First-principles data

DFT-r2SCAN run on NbSn13 (space group P2/m) (remark: the magnetic order is undecided) finished: magnetic moment per atom = 0.03 μ_B/atom
DFT-r2SCAN run on PbB6O10 (space group C2) finished: mean atomic volume = 11.4 Å^3/atom
r2SCAN+U+rVV10 run on Mn₄NBr₅ (space group #164) finished: formation energy from the elements = -0.96 eV atom⁻¹
r2SCAN+rVV10 run on Hg2WS2 (space group P3m1) finished: modulus of elasticity in shear = 19.6 GPa, elastic modulus = 51.5 GPa